Relaxed structures from a DFT study of an In vacancy near the interface of pseudomorphic In0.5Ga0.5As on InP(001)

They can include metastable forms and reference structures, such as a clean host or a free molecule. Learned potentials proposed many of the starting structures, and made any amorphous part.

A periodic cell (As56Ga24In71P40, charge +1), relaxed in r2SCAN:
191
Lattice="11.8138 0 0 0 11.8138 0 0 0 35.5036" pbc="T T T"
As 4.394 1.57 0.779
As 10.306 1.566 0.783
As 1.555 4.334 0.781
As 7.46 4.336 0.782
As 4.395 7.475 0.781
As 10.301 7.475 0.779
As 1.551 10.246 0.782
As 7.463 10.239 0.783
In 0.031 0.005 2.23
In 5.936 0.005 2.214
In 0.029 5.911 2.216
In 5.936 5.911 2.222
Ga 2.984 2.958 2.258
Ga 8.89 2.954 2.252
Ga 2.981 8.866 2.252
Ga 8.891 8.859 2.259
As 1.644 1.462 3.72
As 7.545 1.457 3.705
As 4.341 4.448 3.716
As 10.247 4.447 3.705
As 1.637 7.367 3.704
As 7.545 7.362 3.717
As 10.251 10.348 3.718
As 4.341 10.357 3.705
Ga 3.008 0.004 5.193
In 0.044 2.966 5.159
In 5.957 2.957 5.159
Ga 2.994 5.919 5.184
Ga 8.905 5.901 5.191
In 0.049 8.857 5.169
In 5.947 8.87 5.156
Ga 8.896 11.811 5.184
As 10.274 1.474 6.634
As 1.632 4.449 6.649
As 4.365 7.393 6.648
As 4.392 1.473 6.66
As 7.55 4.418 6.66
As 10.273 7.376 6.655
As 1.655 10.331 6.652
As 7.534 10.336 6.655
Ga 8.923 2.933 8.109
Ga 3.02 2.973 8.073
In 0.052 5.917 8.148
In 5.965 5.92 8.109
Ga 3.032 8.876 8.124
Ga 8.903 8.853 8.098
In 0.047 11.805 8.097
In 5.975 0 8.164
As 1.662 1.487 9.525
As 7.617 1.452 9.641
As 4.375 4.432 9.566
As 10.27 4.399 9.599
As 1.646 7.437 9.602
As 7.555 7.391 9.593
As 10.268 10.325 9.568
As 4.397 10.319 9.654
Ga 3.015 0.06 11.007
In 0.103 2.94 11.024
In 5.983 2.957 11.022
Ga 3.029 5.942 11.001
Ga 8.908 5.897 11.036
In 0.013 8.878 11.08
In 6.058 8.883 11.15
Ga 8.964 11.746 11.116
As 1.671 4.454 12.448
As 4.414 1.453 12.487
As 7.569 4.409 12.512
As 10.278 7.342 12.517
As 4.348 7.413 12.504
As 1.565 10.487 12.532
As 10.436 1.389 12.591
As 7.722 10.287 12.696
Ga 3.012 2.957 13.85
In 0.078 5.874 13.948
Ga 2.923 8.868 13.947
Ga 8.97 2.948 13.976
In 5.928 5.891 13.968
In 5.951 11.741 13.982
As 0.046 11.733 14.088
Ga 9.174 8.793 14.226
As 1.571 1.485 15.263
As 7.486 1.535 15.394
As 4.257 4.429 15.395
As 10.219 4.462 15.428
As 7.509 7.389 15.433
As 1.509 7.49 15.416
As 4.28 10.314 15.408
In 11.266 9.013 16.314
In 11.789 2.949 16.835
Ga 2.884 5.957 16.827
Ga 2.824 11.746 16.815
In 5.818 2.967 16.913
Ga 8.8 5.905 16.908
In 5.868 8.838 16.873
Ga 8.556 0.326 17.177
As 1.241 10.325 18.062
As 10.258 7.37 18.223
As 4.26 1.348 18.27
As 1.509 4.514 18.281
As 7.378 4.508 18.341
As 4.314 7.298 18.311
As 10.286 1.443 18.38
As 7.384 10.408 18.351
In 2.773 8.881 19.738
In 11.764 5.945 19.847
In 5.793 0.005 19.934
In 2.908 2.95 19.873
In 8.796 2.995 19.941
In 5.844 5.917 19.937
In 8.861 8.834 19.89
In 11.811 11.741 19.895
P 1.416 1.483 21.344
P 1.411 7.412 21.336
P 4.298 10.288 21.304
P 7.309 1.484 21.366
P 4.385 4.403 21.372
P 10.314 4.46 21.359
P 7.327 7.417 21.366
P 10.304 10.32 21.379
In 2.9 0 22.83
In 2.899 5.92 22.82
In 8.814 5.927 22.846
In 5.819 8.872 22.836
In 8.809 11.813 22.84
In 5.859 2.956 22.884
In 11.768 2.959 22.851
In 11.774 8.856 22.875
P 4.379 1.462 24.323
P 10.29 1.477 24.313
P 1.44 4.437 24.311
P 7.352 4.439 24.325
P 4.377 7.378 24.315
P 10.294 7.382 24.334
P 1.442 10.342 24.327
P 7.322 10.338 24.305
In 5.87 0.002 25.812
In 11.776 0.007 25.806
In 2.916 2.959 25.805
In 8.829 2.958 25.813
In 5.87 5.915 25.806
In 11.781 5.906 25.812
In 2.92 8.865 25.814
In 8.811 8.869 25.804
P 1.446 1.477 27.282
P 7.355 1.476 27.282
P 4.403 4.431 27.279
P 10.312 4.429 27.288
P 1.448 7.381 27.285
P 7.352 7.383 27.284
P 4.405 10.336 27.288
P 10.303 10.34 27.277
In 2.932 0.005 28.77
In 8.839 0.005 28.772
In 5.886 2.959 28.767
In 11.795 2.957 28.772
In 2.934 5.91 28.771
In 8.84 5.912 28.77
In 5.887 8.865 28.773
In 11.789 8.866 28.763
P 4.413 1.485 30.246
P 10.319 1.484 30.248
P 1.471 4.422 30.248
P 7.376 4.421 30.246
P 4.412 7.39 30.248
P 10.319 7.392 30.246
P 1.467 10.328 30.243
P 7.377 10.329 30.249
In 5.902 0.005 31.712
In 11.809 0.004 31.71
In 5.902 5.911 31.711
In 11.809 5.913 31.711
In 2.947 8.865 31.75
In 2.95 2.958 31.751
In 8.855 2.958 31.751
In 8.856 8.865 31.751
P 1.474 1.453 33.211
P 7.381 1.452 33.215
P 4.44 4.453 33.212
P 10.347 4.452 33.213
P 1.473 7.361 33.214
P 7.38 7.359 33.212
P 4.438 10.36 33.212
P 10.346 10.36 33.212
In 2.963 0.005 34.721
In 8.873 0.003 34.724
In 0.012 2.957 34.67
In 5.918 2.96 34.67
In 2.965 5.912 34.722
In 8.871 5.91 34.721
In 0.011 8.867 34.671
In 5.919 8.865 34.67

A periodic cell (As56Ga24In71P40, net moment 1 μB), relaxed in r2SCAN:
191
Lattice="11.8138 0 0 0 11.8138 0 0 0 35.5036" pbc="T T T"
As 4.391 1.568 0.78
As 10.302 1.563 0.784
As 1.551 4.334 0.782
As 7.456 4.334 0.783
As 4.391 7.473 0.783
As 10.297 7.472 0.779
As 1.548 10.245 0.783
As 7.459 10.238 0.783
In 0.026 0.001 2.235
In 5.931 0.002 2.22
In 0.023 5.908 2.221
In 5.931 5.907 2.227
Ga 8.885 2.95 2.256
Ga 2.979 2.954 2.26
Ga 2.975 8.863 2.257
Ga 8.885 8.854 2.261
As 1.639 1.459 3.72
As 7.54 1.452 3.709
As 4.336 4.443 3.717
As 10.242 4.442 3.708
As 1.629 7.365 3.708
As 7.539 7.358 3.718
As 10.244 10.34 3.717
As 4.335 10.353 3.708
Ga 3.001 0.001 5.199
In 0.037 2.96 5.168
In 5.949 2.95 5.167
Ga 2.986 5.913 5.189
Ga 8.897 5.895 5.197
In 0.039 8.852 5.18
In 5.94 8.863 5.165
Ga 8.89 11.8 5.189
As 10.27 1.46 6.634
As 4.357 7.384 6.649
As 4.384 1.466 6.665
As 1.625 4.443 6.653
As 7.542 4.412 6.662
As 10.264 7.366 6.661
As 1.644 10.33 6.654
As 7.528 10.329 6.659
Ga 8.916 2.918 8.11
Ga 3.013 2.968 8.086
In 5.953 5.91 8.12
Ga 8.891 8.84 8.111
Ga 3.017 8.868 8.125
In 0.045 11.804 8.116
In 0.044 5.908 8.161
In 5.968 11.806 8.174
As 1.657 1.491 9.544
As 7.606 1.452 9.642
As 4.364 4.425 9.579
As 10.266 4.373 9.594
As 1.639 7.429 9.605
As 7.54 7.377 9.602
As 4.38 10.311 9.645
As 10.264 10.313 9.569
Ga 3.014 0.053 11.023
In 5.973 2.951 11.045
Ga 3.016 5.935 11.024
Ga 8.899 5.864 11.034
In 0.099 2.942 11.059
In 0.01 8.871 11.093
Ga 8.956 11.739 11.113
In 6.019 8.866 11.152
As 4.407 1.449 12.508
As 7.565 4.393 12.532
As 1.652 4.471 12.486
As 10.274 7.304 12.489
As 4.326 7.401 12.53
As 1.575 10.474 12.534
As 10.424 1.376 12.596
As 7.674 10.29 12.656
Ga 3.003 2.96 13.874
Ga 8.937 2.9 14.013
In 0.072 5.915 14.009
In 5.91 5.872 13.99
Ga 2.897 8.855 13.996
In 5.977 11.774 14.021
Ga 9.115 8.775 14.132
As 0.043 11.717 14.079
As 1.56 1.472 15.272
As 4.257 4.41 15.429
As 10.219 4.439 15.43
As 7.498 7.386 15.423
As 4.297 10.31 15.414
As 7.602 1.42 15.476
As 1.397 7.606 15.494
In 11.016 9.341 16.351
Ga 2.844 6.003 16.812
Ga 2.836 11.737 16.825
In 5.893 2.914 16.896
In 11.774 2.922 16.871
Ga 8.825 5.92 16.894
In 5.896 8.851 16.906
Ga 8.988 11.719 16.957
As 1.257 10.334 18.089
As 10.27 7.419 18.188
As 4.274 1.361 18.263
As 1.504 4.526 18.271
As 7.391 4.519 18.326
As 4.309 7.304 18.306
As 7.41 10.432 18.349
As 10.266 1.424 18.39
In 2.791 8.898 19.746
In 11.757 5.975 19.82
In 5.82 0.009 19.909
In 2.916 2.965 19.857
In 8.804 2.99 19.914
In 5.846 5.917 19.919
In 8.829 8.826 19.872
In 0.021 11.788 19.891
P 10.316 4.474 21.343
P 1.416 7.419 21.332
P 4.32 10.305 21.309
P 1.441 1.506 21.361
P 7.317 1.495 21.364
P 4.391 4.41 21.37
P 7.323 7.406 21.375
P 10.31 10.323 21.352
In 2.915 0.009 22.827
In 11.772 2.981 22.836
In 2.901 5.927 22.808
In 8.821 5.926 22.838
In 5.827 8.878 22.83
In 8.824 11.811 22.814
In 5.866 2.96 22.875
In 11.769 8.87 22.854
P 4.389 1.471 24.33
P 10.296 1.486 24.302
P 1.445 4.448 24.314
P 7.357 4.443 24.327
P 4.379 7.384 24.315
P 10.299 7.39 24.331
P 1.445 10.348 24.321
P 7.334 10.346 24.301
In 5.88 0.005 25.805
In 11.779 0.015 25.791
In 2.919 2.966 25.8
In 8.834 2.959 25.803
In 5.873 5.92 25.798
In 11.784 5.916 25.804
In 2.92 8.871 25.804
In 8.817 8.875 25.794
P 1.448 1.482 27.28
P 7.361 1.479 27.284
P 4.406 4.437 27.281
P 10.316 4.434 27.285
P 1.45 7.388 27.286
P 7.355 7.389 27.282
P 4.408 10.34 27.285
P 10.308 10.347 27.274
In 2.934 0.009 28.763
In 8.843 0.007 28.768
In 5.888 2.962 28.762
In 11.796 2.961 28.766
In 2.935 5.915 28.767
In 8.841 5.915 28.764
In 5.888 8.868 28.767
In 11.79 8.872 28.758
P 4.414 1.487 30.245
P 10.321 1.487 30.248
P 1.471 4.425 30.248
P 7.378 4.425 30.246
P 4.413 7.394 30.248
P 10.319 7.395 30.244
P 1.469 10.332 30.244
P 7.378 10.332 30.248
In 5.901 0.006 31.709
In 11.809 0.005 31.709
In 2.949 2.959 31.748
In 8.855 2.959 31.749
In 5.902 5.912 31.709
In 11.808 5.914 31.708
In 2.946 8.867 31.747
In 8.855 8.865 31.749
P 1.473 1.454 33.212
P 7.38 1.453 33.215
P 4.439 4.454 33.213
P 10.345 4.453 33.213
P 1.472 7.362 33.214
P 7.379 7.36 33.213
P 4.437 10.361 33.213
P 10.345 10.36 33.212
In 2.961 0.004 34.723
In 8.87 0.002 34.724
In 0.009 2.957 34.671
In 5.915 2.958 34.671
In 2.962 5.911 34.723
In 8.867 5.908 34.722
In 0.008 8.866 34.672
In 5.915 8.864 34.671

A periodic cell (As56Ga24In71P40, charge -2, net moment 1 μB), relaxed in r2SCAN:
191
Lattice="11.8138 0 0 0 11.8138 0 0 0 35.5036" pbc="T T T"
As 10.266 1.545 0.785
As 4.362 1.561 0.781
As 1.519 4.331 0.776
As 7.422 4.328 0.782
As 4.362 7.46 0.782
As 10.27 7.467 0.78
As 1.517 10.235 0.783
As 7.431 10.239 0.778
In 11.797 5.893 2.24
In 5.898 11.805 2.237
Ga 2.931 2.942 2.269
Ga 8.837 2.933 2.267
In 5.884 5.888 2.25
Ga 2.934 8.842 2.269
Ga 8.847 8.851 2.271
In 11.794 11.79 2.256
As 1.576 1.457 3.711
As 7.483 1.455 3.724
As 4.274 4.428 3.723
As 10.196 4.417 3.697
As 1.581 7.353 3.719
As 7.495 7.357 3.707
As 4.288 10.34 3.696
As 10.197 10.321 3.736
Ga 8.853 0 5.215
In 5.858 2.928 5.211
In 11.785 2.939 5.202
Ga 2.913 5.881 5.225
Ga 8.842 5.876 5.184
In 11.787 8.813 5.226
In 5.886 8.852 5.173
Ga 2.936 11.799 5.19
As 7.463 4.431 6.633
As 4.292 7.374 6.641
As 1.577 10.333 6.638
As 7.474 10.329 6.636
As 4.244 1.462 6.673
As 10.208 1.466 6.674
As 1.551 4.412 6.69
As 10.225 7.272 6.673
In 5.88 0.003 8.128
Ga 8.83 2.986 8.13
In 5.871 5.896 8.136
Ga 2.926 8.847 8.114
Ga 8.859 8.815 8.057
In 0.055 0.028 8.168
Ga 2.838 2.891 8.213
In 11.759 5.787 8.277
As 7.496 1.472 9.545
As 7.478 7.407 9.547
As 10.206 10.294 9.47
As 4.262 4.418 9.576
As 1.575 7.388 9.606
As 4.272 10.334 9.58
As 1.373 1.605 9.783
As 10.222 4.229 9.751
Ga 2.906 0.091 10.961
Ga 9.16 0.187 10.98
In 5.927 2.977 11.008
Ga 8.84 5.886 10.962
In 11.767 8.9 11.028
Ga 2.863 5.836 11.09
In 5.946 8.927 11.06
In 10.91 2.243 11.742
As 1.375 4.235 12.303
As 7.633 10.462 12.388
As 4.342 1.47 12.462
As 7.473 4.503 12.481
As 10.232 7.348 12.466
As 4.282 7.415 12.452
As 1.584 10.42 12.531
As 0.101 0.197 13.723
Ga 9.15 3.085 13.702
Ga 2.908 3.011 13.775
Ga 8.922 8.934 13.836
In 6.021 0.05 13.909
In 0.095 5.871 13.887
In 5.895 5.979 13.941
Ga 2.989 8.895 13.945
As 7.684 1.605 15.245
As 1.605 1.436 15.292
As 4.303 4.395 15.345
As 10.375 10.424 15.272
As 10.243 4.519 15.417
As 1.634 7.417 15.381
As 7.562 7.477 15.367
As 4.391 10.355 15.366
Ga 8.934 0.059 16.707
In 11.804 2.949 16.794
In 6.001 2.961 16.76
Ga 2.988 5.905 16.791
Ga 8.899 5.986 16.828
In 0.036 8.9 16.83
Ga 2.992 11.799 16.785
In 5.956 8.888 16.872
As 4.415 1.418 18.232
As 10.303 1.396 18.289
As 1.561 4.505 18.257
As 7.472 4.555 18.274
As 4.398 7.298 18.289
As 10.311 7.36 18.313
As 1.581 10.444 18.299
As 7.521 10.487 18.253
In 5.936 0.02 19.848
In 2.998 2.965 19.818
In 8.879 2.977 19.827
In 2.985 8.863 19.848
In 0.035 0.021 19.886
In 0.027 5.908 19.861
In 5.935 5.916 19.889
In 8.886 8.916 19.854
P 1.509 1.519 21.349
P 7.395 1.516 21.345
P 10.366 4.424 21.349
P 4.472 10.336 21.343
P 4.458 4.421 21.357
P 1.492 7.405 21.351
P 7.403 7.43 21.351
P 10.376 10.35 21.373
In 2.979 0.008 22.805
In 8.875 0.025 22.814
In 0.023 2.965 22.842
In 5.926 2.962 22.849
In 2.972 5.914 22.814
In 8.88 5.921 22.805
In 0.022 8.865 22.848
In 5.926 8.874 22.848
P 4.442 1.478 24.32
P 10.351 1.487 24.321
P 1.498 4.447 24.322
P 7.407 4.45 24.316
P 4.442 7.388 24.318
P 10.348 7.386 24.32
P 1.503 10.352 24.315
P 7.407 10.358 24.32
In 0.012 0.003 25.793
In 5.919 0.006 25.8
In 2.965 2.957 25.798
In 8.872 2.964 25.797
In 0.011 5.912 25.799
In 5.918 5.913 25.796
In 2.966 8.866 25.798
In 8.872 8.867 25.796
P 1.484 1.48 27.281
P 7.393 1.484 27.282
P 4.441 4.436 27.282
P 10.348 4.437 27.284
P 1.485 7.389 27.283
P 7.392 7.389 27.281
P 4.441 10.342 27.283
P 10.349 10.343 27.282
In 2.957 0 28.766
In 8.865 0.001 28.766
In 0.004 2.953 28.764
In 5.911 2.954 28.766
In 2.957 5.907 28.767
In 8.864 5.908 28.767
In 0.004 8.86 28.766
In 5.911 8.86 28.765
P 4.426 1.484 30.245
P 10.334 1.485 30.246
P 1.483 4.421 30.245
P 7.391 4.423 30.245
P 4.427 7.392 30.245
P 10.334 7.39 30.247
P 1.485 10.329 30.245
P 7.391 10.329 30.245
In 5.904 5.903 31.714
In 11.809 5.899 31.717
In 5.902 11.808 31.715
In 11.812 11.809 31.714
In 2.948 2.947 31.755
In 8.857 2.95 31.754
In 2.951 8.856 31.755
In 8.856 8.854 31.753
P 1.464 1.448 33.213
P 7.371 1.45 33.209
P 4.43 4.448 33.207
P 10.336 4.446 33.216
P 1.465 7.356 33.209
P 7.372 7.356 33.212
P 4.431 10.354 33.214
P 10.339 10.353 33.206
In 5.895 2.945 34.679
In 11.799 2.938 34.688
In 2.943 5.896 34.729
In 8.848 5.897 34.736
In 5.896 8.849 34.686
In 11.803 8.851 34.68
In 2.943 11.804 34.737
In 8.851 11.803 34.726

A periodic cell (As56Ga24In71P40, charge -4, net moment 1 μB), relaxed in r2SCAN:
191
Lattice="11.8138 0 0 0 11.8138 0 0 0 35.5036" pbc="T T T"
As 4.377 1.577 0.783
As 10.28 1.579 0.793
As 1.534 4.349 0.784
As 7.442 4.346 0.79
As 4.374 7.485 0.791
As 10.284 7.486 0.783
As 1.536 10.252 0.792
As 7.442 10.258 0.784
In 0.005 0.013 2.239
In 5.908 0.01 2.249
In 0.002 5.917 2.248
In 5.912 5.92 2.239
Ga 2.951 2.959 2.275
Ga 8.867 2.972 2.284
Ga 2.962 8.875 2.284
Ga 8.862 8.872 2.275
As 1.602 1.473 3.727
As 7.512 1.474 3.724
As 4.305 4.454 3.715
As 10.214 4.464 3.734
As 1.606 7.378 3.725
As 7.512 7.382 3.723
As 4.309 10.368 3.734
As 10.216 10.363 3.719
Ga 2.958 0.016 5.225
Ga 8.863 0.012 5.22
In 0.004 2.971 5.204
In 5.901 2.961 5.197
Ga 2.949 5.906 5.218
Ga 8.871 5.936 5.223
In 0.003 8.869 5.2
In 5.92 8.88 5.201
As 4.312 1.49 6.675
As 10.228 1.487 6.665
As 1.587 4.444 6.681
As 7.497 4.451 6.651
As 4.319 7.39 6.65
As 10.231 7.401 6.683
As 1.588 10.355 6.666
As 7.506 10.355 6.674
Ga 8.857 2.976 8.138
Ga 2.957 8.863 8.138
In 0 0.014 8.184
In 5.909 0.015 8.168
Ga 2.931 2.946 8.162
In 0.002 5.921 8.19
In 5.908 5.921 8.155
Ga 8.891 8.902 8.162
As 1.591 1.488 9.64
As 7.509 1.507 9.596
As 4.302 4.433 9.59
As 10.229 4.411 9.617
As 1.585 7.431 9.619
As 7.513 7.413 9.585
As 4.304 10.336 9.592
As 10.225 10.357 9.645
Ga 8.927 0.115 11.134
In 5.899 2.963 11.082
Ga 2.935 5.908 11.061
Ga 8.88 5.936 11.058
In 5.915 8.881 11.079
Ga 2.887 11.729 11.132
In 11.722 2.857 11.18
In 0.095 8.987 11.183
As 4.298 1.468 12.502
As 1.576 4.422 12.506
As 7.504 4.466 12.502
As 4.311 7.379 12.503
As 10.238 7.421 12.505
As 7.516 10.374 12.502
As 10.37 1.272 12.741
As 1.445 10.574 12.742
Ga 8.917 2.901 13.844
Ga 2.897 8.943 13.844
In 5.906 0.013 13.987
Ga 2.867 2.873 14.006
In -0.001 5.92 13.986
In 5.906 5.921 13.996
Ga 8.947 8.967 14.005
As 1.395 1.275 15.165
As 10.418 10.563 15.166
As 7.522 1.528 15.406
As 4.283 4.397 15.399
As 10.21 4.383 15.402
As 7.531 7.443 15.399
As 1.603 7.457 15.401
As 4.292 10.312 15.408
Ga 2.873 0.082 16.714
Ga 8.94 11.756 16.713
In 0.082 2.859 16.761
Ga 2.936 5.924 16.805
Ga 8.876 5.914 16.805
In 11.731 8.978 16.761
In 5.901 2.957 16.88
In 5.911 8.881 16.881
As 4.341 1.373 18.286
As 10.275 1.389 18.269
As 1.52 4.511 18.272
As 7.451 4.54 18.309
As 4.362 7.296 18.309
As 10.293 7.325 18.272
As 1.539 10.447 18.269
As 7.473 10.463 18.286
In 8.877 2.948 19.824
In 2.95 2.964 19.823
In 2.934 8.886 19.824
In 8.86 8.868 19.823
In 5.905 0.009 19.868
In 11.812 0.009 19.856
In 5.906 5.916 19.896
In 11.812 5.916 19.857
P 1.467 1.506 21.354
P 7.376 1.506 21.354
P 4.431 4.411 21.362
P 10.346 4.42 21.354
P 1.466 7.41 21.351
P 7.381 7.419 21.365
P 4.436 10.324 21.357
P 10.345 10.323 21.352
In 2.951 0.011 22.8
In 8.86 0.003 22.796
In 0.001 2.962 22.841
In 5.906 2.956 22.843
In 2.948 5.914 22.8
In 8.863 5.913 22.804
In 5.904 8.872 22.847
In 11.809 8.866 22.837
P 4.423 1.475 24.323
P 10.33 1.473 24.312
P 1.482 4.445 24.323
P 7.387 4.444 24.315
P 4.422 7.38 24.315
P 10.332 7.383 24.323
P 1.48 10.35 24.312
P 7.391 10.353 24.323
In 5.906 0.005 25.797
In 11.812 0.005 25.786
In 2.952 2.959 25.795
In 8.86 2.957 25.783
In 5.905 5.912 25.788
In 11.813 5.912 25.797
In 2.951 8.867 25.783
In 8.859 8.866 25.796
P 1.471 1.479 27.278
P 7.384 1.485 27.28
P 4.433 4.437 27.283
P 10.334 4.431 27.275
P 1.477 7.392 27.28
P 7.378 7.386 27.279
P 4.427 10.338 27.275
P 10.34 10.344 27.282
In 2.954 0.004 28.756
In 8.859 0.006 28.764
In 5.908 2.958 28.764
In 11.813 2.959 28.757
In 2.952 5.913 28.764
In 8.861 5.911 28.756
In 0 8.865 28.764
In 5.905 8.867 28.757
P 4.424 1.486 30.239
P 10.333 1.491 30.248
P 1.479 4.428 30.239
P 7.39 4.43 30.248
P 4.426 7.397 30.248
P 10.331 7.393 30.239
P 1.483 10.337 30.248
P 7.386 10.335 30.239
In 0 0.005 31.719
In 5.909 0.008 31.709
In 2.956 2.962 31.743
In 0.002 5.915 31.709
In 5.907 5.912 31.719
In 8.864 8.869 31.744
In 8.86 2.959 31.757
In 2.953 8.866 31.757
P 1.474 1.464 33.211
P 7.377 1.46 33.215
P 4.434 4.457 33.213
P 10.345 4.461 33.213
P 1.47 7.367 33.215
P 7.381 7.371 33.211
P 4.439 10.367 33.213
P 10.342 10.364 33.213
In 2.95 0.005 34.734
In 8.87 0.013 34.732
In 5.912 2.968 34.68
In 11.812 2.956 34.685
In 2.962 5.919 34.732
In 8.857 5.914 34.734
In 0.006 8.876 34.681
In 5.907 8.864 34.685

A periodic cell (As56Ga24In71P40, charge -3), relaxed in r2SCAN:
191
Lattice="11.8138 0 0 0 11.8138 0 0 0 35.5036" pbc="T T T"
As 4.375 1.578 0.782
As 10.281 1.579 0.784
As 1.532 4.35 0.782
As 7.439 4.351 0.783
As 4.376 7.485 0.783
As 10.282 7.486 0.783
As 1.533 10.257 0.785
As 7.439 10.258 0.782
In 0 0.011 2.248
In 5.907 0.011 2.245
In 0 5.918 2.245
In 5.907 5.918 2.247
Ga 2.951 2.962 2.272
Ga 8.859 2.966 2.273
Ga 2.954 8.87 2.274
Ga 8.861 8.874 2.272
As 1.6 1.476 3.716
As 7.508 1.475 3.714
As 4.303 4.45 3.712
As 10.21 4.456 3.714
As 1.602 7.379 3.714
As 7.51 7.385 3.712
As 4.304 10.361 3.714
As 10.212 10.359 3.716
Ga 2.948 0.006 5.214
Ga 8.863 0.015 5.214
In 5.9 2.959 5.197
In 11.809 2.966 5.201
Ga 2.95 5.909 5.212
Ga 8.861 5.925 5.212
In 0.001 8.868 5.201
In 5.911 8.875 5.198
As 7.494 4.447 6.646
As 4.318 7.385 6.646
As 4.31 1.478 6.657
As 10.226 1.482 6.661
As 1.584 4.445 6.663
As 10.228 7.387 6.664
As 1.586 10.351 6.66
As 7.503 10.356 6.657
Ga 2.927 2.939 8.149
Ga 8.857 2.974 8.136
Ga 2.956 8.86 8.135
Ga 8.886 8.894 8.149
In -0.001 0.009 8.184
In 5.906 0.009 8.164
In 5.906 5.916 8.156
In 11.813 5.915 8.187
As 1.591 1.486 9.63
As 7.507 1.502 9.586
As 4.3 4.422 9.577
As 10.229 4.404 9.612
As 1.585 7.426 9.61
As 7.514 7.41 9.577
As 4.306 10.329 9.586
As 10.222 10.346 9.63
Ga 8.923 0.106 11.126
In 5.898 2.957 11.079
Ga 2.933 5.899 11.055
Ga 8.882 5.933 11.055
In 5.917 8.876 11.079
Ga 2.891 11.727 11.126
In 11.723 2.853 11.179
In 0.092 8.979 11.177
As 4.299 1.462 12.499
As 1.577 4.417 12.503
As 7.505 4.461 12.495
As 4.311 7.371 12.495
As 10.238 7.415 12.503
As 7.517 10.37 12.499
As 10.37 1.262 12.731
As 1.446 10.568 12.729
Ga 8.919 2.895 13.841
Ga 2.898 8.938 13.841
In 5.908 0.009 13.987
Ga 2.868 2.869 14.005
In 0.001 5.916 13.986
In 5.908 5.917 13.994
Ga 8.948 8.965 14.005
As 1.395 1.272 15.165
As 10.42 10.562 15.166
As 7.523 1.525 15.405
As 4.283 4.395 15.398
As 10.211 4.379 15.4
As 7.532 7.44 15.398
As 1.604 7.455 15.4
As 4.292 10.309 15.406
Ga 2.874 0.08 16.715
Ga 8.941 11.755 16.713
In 0.084 2.858 16.762
Ga 2.938 5.923 16.805
Ga 8.877 5.913 16.805
In 11.733 8.978 16.762
In 5.902 2.956 16.88
In 5.913 8.88 16.881
As 4.341 1.374 18.289
As 10.275 1.391 18.271
As 1.52 4.513 18.275
As 7.451 4.541 18.31
As 4.363 7.297 18.311
As 10.293 7.326 18.274
As 1.539 10.447 18.272
As 7.473 10.464 18.289
In 2.951 2.968 19.826
In 8.877 2.951 19.825
In 2.936 8.888 19.825
In 8.861 8.871 19.827
In -0.001 0.013 19.857
In 5.907 0.013 19.87
In 0 5.92 19.859
In 5.907 5.919 19.896
P 1.468 1.509 21.36
P 7.379 1.51 21.362
P 4.433 4.416 21.37
P 10.346 4.424 21.359
P 1.469 7.413 21.359
P 7.381 7.421 21.371
P 4.437 10.327 21.362
P 10.347 10.328 21.36
In 2.952 0.013 22.802
In 8.862 0.009 22.802
In 0.002 2.966 22.842
In 5.909 2.961 22.848
In 2.951 5.92 22.807
In 8.864 5.916 22.806
In 5.905 8.875 22.848
In 11.813 8.87 22.842
P 4.425 1.478 24.329
P 10.333 1.48 24.326
P 1.483 4.448 24.33
P 7.391 4.448 24.329
P 4.425 7.387 24.329
P 10.333 7.386 24.329
P 1.484 10.354 24.325
P 7.391 10.356 24.33
In 0.001 0.01 25.793
In 5.908 0.01 25.797
In 2.955 2.963 25.795
In 8.863 2.962 25.795
In 0.001 5.917 25.797
In 5.908 5.917 25.796
In 2.953 8.871 25.795
In 8.861 8.87 25.796
P 1.477 1.486 27.29
P 7.384 1.486 27.291
P 4.433 4.44 27.291
P 10.34 4.439 27.291
P 1.477 7.394 27.291
P 7.384 7.393 27.291
P 4.433 10.347 27.291
P 10.341 10.347 27.29
In 2.955 0.009 28.766
In 8.862 0.009 28.766
In 0.002 2.962 28.765
In 5.908 2.963 28.765
In 2.955 5.916 28.766
In 8.862 5.916 28.766
In 0.001 8.87 28.765
In 5.908 8.869 28.765
P 4.426 1.494 30.252
P 10.333 1.494 30.252
P 1.484 4.432 30.252
P 7.391 4.432 30.252
P 4.426 7.401 30.252
P 10.333 7.401 30.252
P 1.484 10.339 30.252
P 7.391 10.339 30.252
In 0.002 0.009 31.715
In 5.909 0.009 31.715
In 0.002 5.916 31.715
In 5.908 5.916 31.715
In 2.955 2.963 31.755
In 8.862 2.963 31.755
In 2.955 8.87 31.755
In 8.862 8.87 31.755
P 1.472 1.464 33.215
P 7.378 1.465 33.215
P 4.437 4.463 33.215
P 10.344 4.463 33.215
P 1.472 7.371 33.215
P 7.379 7.371 33.215
P 4.438 10.369 33.215
P 10.344 10.37 33.215
In 2.955 0.009 34.734
In 8.862 0.012 34.734
In 0.001 2.963 34.684
In 5.908 2.964 34.683
In 2.955 5.917 34.734
In 8.862 5.918 34.734
In 0.002 8.871 34.684
In 5.908 8.87 34.684
